First-principles data

r2SCAN meta-GGA predicts that double perovskite LiLa$_2$NbO$_6$ has a frequency of the strongest IR mode of 262 cm^-1, an integrated molar absorption coefficient of the strongest IR band of 1108 km/mol, a total infrared intensity of 10955 km/mol and a highest polar LO phonon frequency of 671 cm^-1.
r2SCAN+rVV10 and r2SCAN gives BSeF [R3m] a frequency of the strongest IR mode of 552 cm^-1, an integrated molar absorption coefficient of the strongest IR band of 920 km/mol, a total infrared intensity of 1270 km/mol and a highest polar LO phonon frequency of 1284 cm^-1.
r2SCAN+U and HSE06 predicts that Ga$_2$Cr$_4$O$_9$ [P-3c1] has a frequency of the strongest IR mode of 526 cm^-1, an integrated molar absorption coefficient of the strongest IR band of 5027 km/mol, a total infrared intensity of 11684 km/mol and a highest polar LO phonon frequency of 738 cm^-1.
r2SCAN+rVV10 and r2SCAN predicts that Ge$_2$SiSe$_6$ [C2/c] has a frequency of the strongest IR mode of 245 cm^-1, an integrated molar absorption coefficient of the strongest IR band of 436 km/mol, a total infrared intensity of 2226 km/mol and a highest polar LO phonon frequency of 481 cm^-1.
r2SCAN meta-GGA gives La2O2(O2) [Amm2] a frequency of the strongest IR mode of 319 cm^-1, an integrated molar absorption coefficient of the strongest IR band of 1158 km/mol, a total infrared intensity of 4088 km/mol and a highest polar LO phonon frequency of 843 cm^-1.
r2SCAN+U predicts that Zn$_2$Mo$_3$O$_8$ [P6$_3$mc] has a frequency of the strongest IR mode of 439 cm^-1, an integrated molar absorption coefficient of the strongest IR band of 2343 km/mol, a total infrared intensity of 9397 km/mol and a highest polar LO phonon frequency of 846 cm^-1.
PBEsol+U gives Mg3NiO4 [Pm-3m] a frequency of the strongest IR mode of 407 cm^-1, an integrated molar absorption coefficient of the strongest IR band of 2898 km/mol, a total infrared intensity of 4665 km/mol and a highest polar LO phonon frequency of 655 cm^-1.
r2SCAN+rVV10 and r2SCAN predicts that K3WO(SH)S3 [Pmn21] has a frequency of the strongest IR mode of 892 cm^-1, an integrated molar absorption coefficient of the strongest IR band of 429 km/mol, a total infrared intensity of 1899 km/mol and a highest polar LO phonon frequency of 2634 cm^-1.
r2SCAN meta-GGA predicts that AgGaGeO$_4$ [I-4] has a frequency of the strongest IR mode of 790 cm^-1, an integrated molar absorption coefficient of the strongest IR band of 1117 km/mol, a total infrared intensity of 3675 km/mol and a highest polar LO phonon frequency of 850 cm^-1.
r2SCAN meta-GGA predicts that CsGa(SeO3)2 [C2/m] has a frequency of the strongest IR mode of 696 cm^-1, an integrated molar absorption coefficient of the strongest IR band of 1202 km/mol, a total infrared intensity of 5013 km/mol and a highest polar LO phonon frequency of 855 cm^-1.
r2SCAN meta-GGA predicts that BaAlSiH [P3m1] has a frequency of the strongest IR mode of 870 cm^-1, an integrated molar absorption coefficient of the strongest IR band of 3511 km/mol, a total infrared intensity of 7485 km/mol and a highest polar LO phonon frequency of 1364 cm^-1.
r2SCAN+U and HSE06 gives CuCrO2 [R-3m] a frequency of the strongest IR mode of 505 cm^-1, an integrated molar absorption coefficient of the strongest IR band of 1612 km/mol, a total infrared intensity of 2108 km/mol and a highest polar LO phonon frequency of 771 cm^-1.
r2SCAN+U and HSE06 gives Ba$_2$ZrMoO$_6$ [I4/mmm] a frequency of the strongest IR mode of 505 cm^-1, an integrated molar absorption coefficient of the strongest IR band of 3706 km/mol, a total infrared intensity of 14233 km/mol and a highest polar LO phonon frequency of 714 cm^-1.
r2SCAN meta-GGA predicts that Sr$_3$ScIrO$_6$ [R-3c] has a frequency of the strongest IR mode of 394 cm^-1, an integrated molar absorption coefficient of the strongest IR band of 1897 km/mol, a total infrared intensity of 6936 km/mol and a highest polar LO phonon frequency of 638 cm^-1.
r2SCAN and HSE06 predicts that Rb4CuSi2O7 [P-1] has a frequency of the strongest IR mode of 995 cm^-1, an integrated molar absorption coefficient of the strongest IR band of 1436 km/mol, a total infrared intensity of 6252 km/mol and a highest polar LO phonon frequency of 1063 cm^-1.
r2SCAN meta-GGA gives huntite CaMg$_3$(CO$_3$)$_4$ a frequency of the strongest IR mode of 1451 cm^-1, an integrated molar absorption coefficient of the strongest IR band of 7478 km/mol, a total infrared intensity of 14495 km/mol and a highest polar LO phonon frequency of 1622 cm^-1.
r2SCAN meta-GGA predicts that BaSeO$_4$ [Pnma] has a frequency of the strongest IR mode of 836 cm^-1, an integrated molar absorption coefficient of the strongest IR band of 486 km/mol, a total infrared intensity of 2395 km/mol and a highest polar LO phonon frequency of 948 cm^-1.
r2SCAN+rVV10 and r2SCAN predicts that Re$_2$O$_5$(SO$_4$)$_2$ [Pba2] has a frequency of the strongest IR mode of 756 cm^-1, an integrated molar absorption coefficient of the strongest IR band of 3167 km/mol, a total infrared intensity of 13805 km/mol and a highest polar LO phonon frequency of 1405 cm^-1.
r2SCAN+U and HSE06 gives BaMn$_3$(PO$_4$)$_3$ [Imma] a frequency of the strongest IR mode of 836 cm^-1, an integrated molar absorption coefficient of the strongest IR band of 4305 km/mol, a total infrared intensity of 16213 km/mol and a highest polar LO phonon frequency of 1183 cm^-1.
r2SCAN+rVV10 and r2SCAN predicts that InAlSnF$_6$ [Cm] has a frequency of the strongest IR mode of 604 cm^-1, an integrated molar absorption coefficient of the strongest IR band of 570 km/mol, a total infrared intensity of 3323 km/mol and a highest polar LO phonon frequency of 672 cm^-1.
r2SCAN and HSE06 predicts that Nd$_3$NiAlS$_7$ [P6$_3$] has a frequency of the strongest IR mode of 206 cm^-1, an integrated molar absorption coefficient of the strongest IR band of 937 km/mol, a total infrared intensity of 5618 km/mol and a highest polar LO phonon frequency of 495 cm^-1.
r2SCAN meta-GGA gives Zr2(AsO4)2(SO4) [Cc] a frequency of the strongest IR mode of 839 cm^-1, an integrated molar absorption coefficient of the strongest IR band of 2075 km/mol, a total infrared intensity of 19262 km/mol and a highest polar LO phonon frequency of 1216 cm^-1.
r2SCAN meta-GGA predicts that NaC$_2$O$_3$N$_2$H$_3$ [P2$_1$/m] has a frequency of the strongest IR mode of 3153 cm^-1, an integrated molar absorption coefficient of the strongest IR band of 5382 km/mol, a total infrared intensity of 10025 km/mol and a highest polar LO phonon frequency of 3260 cm^-1.
r2SCAN+rVV10 and PBEsol+U predicts that Ba$_2$MnTeSe$_2$ [Pnma] has a frequency of the strongest IR mode of 114 cm^-1, an integrated molar absorption coefficient of the strongest IR band of 180 km/mol, a total infrared intensity of 1004 km/mol and a highest polar LO phonon frequency of 238 cm^-1.